First-principles data

r2SCAN+rVV10 predicts that a surface Si atom (bonded to 3 Si, and to O of the adsorbate; 0.3 Å below the adsorbate-free surface's top heavy atom; one of 2 alike) beside reacted MoO2Cl2 (split into ClMoO2 (on Si) and Cl (on Si)) on bare Si(100), with buckled dimers (p(2×2)) (coverage 0.85 per nm²) (remark: other products may be lower) has a minimum bond distance r_min(Si–Si) of 2.36 angstrom, a longest Si–Si bond length of 2.40 angstrom and a bond length between surface Si and adsorbate O of 1.70 angstrom.